{"formula": "Br–Si–NH–Si(O)–OCH3 dimer under +0.5% strain", "xc": "VASP (PBE, half hole)", "Si 2p chemical shift for the left atom [eV]": 1.32, "Si(2p) core-electron binding energy shift at the right atom [eV]": 1.69}
{"formula": "H–Si–NH–Si–Br dimer under +0.5% strain", "xc": "VASP (PBE, initial state)", "Si 2p chemical shift for the left atom [eV]": -0.05, "Si(2p) core-electron binding energy shift at the right atom [eV]": 0.88}
{"formula": "silicon dimer functionalized with HO– (left) and –CH3 (right) at a strain of +1.5%", "xc": "VASP (PBE, half hole)", "Si 2p chemical shift for the left atom [eV]": 0.90}